We ran HSE06 on rhombohedral Ga₂CuPt₄La in R3̄m, #166 and found that its density of states within about 0.4 eV of the Fermi level is 0.333 states/eV per atom.
When Mo2CrPdN in P4/mmm is calculated with r2SCAN (remark: doubtful), the lattice constant a is 4.078 Å, the lattice constant c is 3.979 Å, the density is 9.143 g/cm³, the mean distance to the nearest neighbour is 2.181 Å and the mean distance from Mo to its 2 nearest neighbours is 2.039 Å.
When N substituting for C in Ge6Si3C in I-4m2 (1 in 5) is calculated with HSE06, the density of states within about 0.4 eV of the Fermi level is 0.065 states/eV per atom.
When rhombohedral NiCoTaSi₃ in R3m, #160 is calculated with LDA, the density of states within about 0.2 eV of the Fermi level is 0.253 states/eV per atom.